DFT results

We ran PBEsol (partly with r2SCAN force constants) + T-matrix and Boltzmann transport on Ta on C's site in 4H-SiC (P63mc) (4H polytype, quasi-cubic (k) C site, charge +1, Ta relaxed off the site, no free-carrier scattering, averaged over directions) (remark: the same calculation in r2SCAN missed its lab check on dopants that give free carriers; the defect's scattering is probably a little low; from a small supercell, whose images affect the defect strongly) and found that its lattice thermal conductivity at 300 K (1e17 defects/cm³) is 417 W/(m K), its lattice thermal conductivity at 300 K (1e18 defects/cm³) is 373 W/(m K), its lattice thermal conductivity at 300 K (1e19 defects/cm³) is 249 W/(m K) and its lattice thermal conductivity at 300 K (1e20 defects/cm³) is 95.2 W/(m K).
When an Al atom occupying a Zn lattice site in ZnO (defects of charge +1 at 1×10²⁰ cm⁻³, no scattering by free electrons or holes, mean over crystal directions) is calculated with r2SCAN + T-matrix and Boltzmann transport (remark: this method missed its lab check on dopants that give free carriers), the lattice thermal conductivity at 300 K (with only the defect's mass change) is 44.4 W/(m K).
When Ca on Al's site in α-Al2O3 (R-3c) (charge -1, no free-carrier scattering, 1e20 defects/cm³, averaged over directions) is calculated with HSE06 (partly with r2SCAN force constants) + T-matrix and Boltzmann transport (remark: the same calculation in r2SCAN missed its lab check on dopants that give free carriers; the defect's scattering is probably a little low), the lattice thermal conductivity at 300 K (with only the defect's force-constant change) is 31.1 W/(m K).
We ran r2SCAN + T-matrix and Boltzmann transport on a Sb atom occupying a Si lattice site in β-Si$_3$N$_4$ (defects of charge +1 at 1×10²⁰ cm⁻³, no scattering by free electrons or holes, mean over crystal directions) (remark: this method missed its lab check on dopants that give free carriers; the defect's scattering is probably a little low; may not be converged in the phonon mesh; this method makes the pure crystal's conductivity far too high) and found that its lattice thermal conductivity at 300 K (with only the defect's force-constant change) is 133 W/(m K).
When Sn on B's site in zinc-blende BP (F-43m) (charge +1, no free-carrier scattering, 1e20 defects/cm³) is calculated with PBEsol (partly with r2SCAN force constants) + T-matrix and Boltzmann transport (remark: the same calculation in r2SCAN missed its lab check on dopants that give free carriers; from a small supercell, whose images affect the defect strongly), the lattice thermal conductivity at 300 K (free paths limited by boundaries to 20 nm) is 26.1 W/(m K), the lattice thermal conductivity at 300 K (free paths limited by boundaries to 100 nm) is 57.0 W/(m K) and the lattice thermal conductivity at 300 K (free paths limited by boundaries to 1000 nm) is 90.2 W/(m K).
When a Si atom occupying an In lattice site in ZnInGaO$_4$ (R3m) (ordered host, 1×10²⁰ defects per cm³ in charge state +1, excluding free-carrier scattering) is calculated with HSE06 (partly with r2SCAN force constants) + T-matrix and Boltzmann transport (remark: the same calculation in r2SCAN missed its lab check on dopants that give free carriers; the defect's scattering is probably a little low; the real, disordered material conducts heat much less well), the lattice thermal conductivity at 300 K (perpendicular to c) is 24.6 W/(m K) and the lattice thermal conductivity at 300 K (along c) is 18.1 W/(m K).
When a Sn atom occupying an Al lattice site in AlAs (q = +1, n$_{def}$ = 1 × 10²⁰ cm⁻³, no scattering by free carriers) is calculated with r2SCAN + T-matrix and Boltzmann transport (remark: this method missed its lab check on dopants that give free carriers), the lattice thermal conductivity at 300 K (with only the defect's mass change) is 41.7 W/(m K).
We ran PBEsol (partly with r2SCAN force constants) + T-matrix and Boltzmann transport on Hf at a substitutional site in cubic diamond (C) (electrically neutral) (remark: the same calculation in r2SCAN missed its lab check; from a small supercell, whose images affect the defect strongly) and found that its lattice thermal conductivity at 300 K (1e17 defects/cm³) is 2270 W/(m K), its lattice thermal conductivity at 300 K (1e18 defects/cm³) is 2050 W/(m K), its lattice thermal conductivity at 300 K (1e19 defects/cm³) is 1260 W/(m K) and its lattice thermal conductivity at 300 K (1e20 defects/cm³) is 354 W/(m K).
When Sb on Si's site in zinc-blende GeSi (F-43m) (ordered model, charge +1, no free-carrier scattering) is calculated with HSE06 (partly with r2SCAN force constants) + T-matrix and Boltzmann transport (remark: the same calculation in r2SCAN missed its lab check on dopants that give free carriers; the real, disordered material conducts heat much less well), the lattice thermal conductivity at 300 K (1e17 defects/cm³) is 132 W/(m K), the lattice thermal conductivity at 300 K (1e18 defects/cm³) is 127 W/(m K), the lattice thermal conductivity at 300 K (1e19 defects/cm³) is 102 W/(m K), the lattice thermal conductivity at 300 K (1e20 defects/cm³) is 56.0 W/(m K) and the lattice thermal conductivity at 300 K (1e21 defects/cm³) is 21.1 W/(m K).
We ran r2SCAN + T-matrix and Boltzmann transport on interstitial F in wurtzite BeO (P63mc) (charge -1, no free-carrier scattering, averaged over directions) (remark: this method missed its lab check on dopants that give free carriers; the defect's scattering is probably a little low) and found that its lattice thermal conductivity at 300 K (1e17 defects/cm³) is 353 W/(m K), its lattice thermal conductivity at 300 K (1e18 defects/cm³) is 346 W/(m K), its lattice thermal conductivity at 300 K (1e19 defects/cm³) is 291 W/(m K), its lattice thermal conductivity at 300 K (1e20 defects/cm³) is 141 W/(m K) and its lattice thermal conductivity at 300 K (1e21 defects/cm³) is 44.2 W/(m K).
When C on Si's site in diamond cubic Si (Fd-3m) (neutral, 1e20 defects/cm³) is calculated with HSE06 (partly with r2SCAN force constants) + T-matrix and Boltzmann transport (remark: the same calculation in r2SCAN missed its lab check), the lattice thermal conductivity at 300 K (free paths limited by boundaries to 20 nm) is 14.3 W/(m K), the lattice thermal conductivity at 300 K (free paths limited by boundaries to 100 nm) is 30.7 W/(m K) and the lattice thermal conductivity at 300 K (free paths limited by boundaries to 1000 nm) is 60.3 W/(m K).
When a P atom occupying a Ga lattice site in GaAs (1 × 10²⁰ cm⁻³ defects in the +1 charge state, 1 unpaired electron each, excluding scattering by free carriers) is calculated with HSE06 (partly with r2SCAN force constants) + T-matrix and Boltzmann transport (remark: the same calculation in r2SCAN missed its lab check on dopants that give free carriers; the defect's scattering is probably a little low; leaves out scattering by the defect's spin or reorientation; from a small supercell, whose images affect the defect strongly), the lattice thermal conductivity at 300 K (with only the defect's force-constant change) is 18.2 W/(m K).
When As on Ga's site in wurtzite GaN (P63mc) (charge +2, no free-carrier scattering, averaged over directions) is calculated with HSE06 (partly with r2SCAN force constants) + T-matrix and Boltzmann transport (remark: the same calculation in r2SCAN missed its lab check on dopants that give free carriers; the defect's scattering is probably a little low), the lattice thermal conductivity at 300 K (1e17 defects/cm³) is 238 W/(m K), the lattice thermal conductivity at 300 K (1e18 defects/cm³) is 237 W/(m K), the lattice thermal conductivity at 300 K (1e19 defects/cm³) is 227 W/(m K), the lattice thermal conductivity at 300 K (1e20 defects/cm³) is 178 W/(m K) and the lattice thermal conductivity at 300 K (1e21 defects/cm³) is 103 W/(m K).
We ran PBEsol (partly with r2SCAN force constants) + T-matrix and Boltzmann transport on Te on As's site in zinc-blende InAs (F-43m) (charge +1, no free-carrier scattering) (remark: the same calculation in r2SCAN missed its lab check on dopants that give free carriers; the defect's scattering is probably a little low; the host's gap nearly or wholly closes in this functional) and found that its lattice thermal conductivity at 300 K (1e17 defects/cm³) is 20.8 W/(m K), its lattice thermal conductivity at 300 K (1e18 defects/cm³) is 20.7 W/(m K), its lattice thermal conductivity at 300 K (1e19 defects/cm³) is 19.8 W/(m K), its lattice thermal conductivity at 300 K (1e20 defects/cm³) is 15.4 W/(m K) and its lattice thermal conductivity at 300 K (1e21 defects/cm³) is 8.32 W/(m K).
When O on Sb's site in AlSb (F-43m) (charge -1, O relaxed off the site, no free-carrier scattering) is calculated with PBEsol (partly with r2SCAN force constants) + T-matrix and Boltzmann transport (remark: the same calculation in r2SCAN missed its lab check on dopants that give free carriers; the defect's scattering is probably a little low; rough, as it's largely extrapolated to long waves), the lattice thermal conductivity at 300 K (1e21 defects/cm³) is 3.69 W/(m K).
When an Al atom occupying a Ga lattice site in corundum-type Ga$_2$O$_3$ (charge state 0, defect concentration 1×10²⁰ cm⁻³, orientational average) is calculated with HSE06 (partly with r2SCAN force constants) + T-matrix and Boltzmann transport (remark: the same calculation in r2SCAN missed its lab check), the lattice thermal conductivity at 300 K (free paths limited by boundaries to 20 nm) is 5.53 W/(m K), the lattice thermal conductivity at 300 K (free paths limited by boundaries to 100 nm) is 8.41 W/(m K) and the lattice thermal conductivity at 300 K (free paths limited by boundaries to 1000 nm) is 12.2 W/(m K).